HSE06 on r²SCAN+rVV10 geometries gives a freestanding Hf₀.₅Zr₀.₅O₂ membrane with (011) faces and 8 cation layers, derived from the polar oIII polymorph (Pca2_1) (Ps ∥ c, alternate-plane Hf/Zr order, 1 × (3 O substituted by 2 N) per face per 37 Å² cell) (remark: not checked against measurements; the bare film is only metastable) an ionization energy shift with respect to the bare film (referenced to the bulk band edge, average of both faces) of 0.46 eV. r²SCAN+rVV10 gives a free-standing (112) slab of tetragonal (P42/nmc) ZrO₂ with 8 cation layers (indexed in a 3.6 × 3.6 × 5.2 Å basis, double-sided HF adsorption, 1 per side per 37 Å² cell) (remark: not checked against measurements; the bare film is only metastable; it may have no barrier to the lower form; sensitive to the arrangement of H; only metastable) an ionization energy shift with respect to the bare film (referenced to the bulk band edge, average of both faces) of 1.51 eV. one-shot HSE06 on r²SCAN+rVV10 orbitals and geometries gives a substrate-free GeO₂ film (tetragonal rutile, P42/mnm) with (110) orientation and 4 layers of cations ((2×1) surface cell of 36 Å², 4 HF adsorbed per side) (remark: not checked against measurements; some molecules are loosely bound and turn easily; sensitive to the arrangement of H) an ionization energy shift with respect to the bare film (referenced to the bulk band edge, average of both faces) of -0.05 eV.